Calculations on the (101) surface of Mg4NbRh5 (P4/mmm) (12.2 Å film) with HSE06 yield a theoretical bandgap energy of 0.00 eV.